Formula, Case, Functional, Remark, Mean energy of the majority-spin V d level in the valence band (above the valence band edge) [eV], Bottom of the majority-spin V d level in the valence band (above the valence band edge) [eV], Top of the majority-spin V d level in the valence band (above the valence band edge) [eV], Filling of the majority-spin V d level in the valence band [%], Share on V of the majority-spin V d level in the valence band [%]
Ge (Fd-3m) with V on 0.781% of the Ge sites (3.4×10²⁰ cm⁻³), "periodic array of neutral dopants, at the undoped r2SCAN lattice, no spin-orbit coupling, conduction band edge taken at L", DFT-r2SCAN, not checked against measurements, -0.56, -0.72, -0.43, 100, 59